Calculated properties

Calculations on [Cu(NH3)(H2O)4]²⁺(aq) (square pyramidal, doublet) with B3LYP-D4/C-PCM with 12 explicit outer waters yield a mean coordination bond length ⟨Cu–NH3⟩ of 2.001 angstrom, a mean Cu–O(H2O) bond length of 2.085 angstrom, a number of hydrogen bonds accepted from the solute by outer-shell water molecules of 10 and a number of H-bonds accepted by the solute from the outer waters of 1. With B3LYP-D4/C-PCM with 12 explicit outer waters, we obtain for [Cu(NH3)4]+ in water (tetrahedral, singlet) a mean coordination bond length ⟨Cu–NH3⟩ of 2.135 angstrom, a number of hydrogen bonds accepted from the solute by outer-shell water molecules of 3 and a number of H-bonds accepted by the solute from the outer waters of 0.00.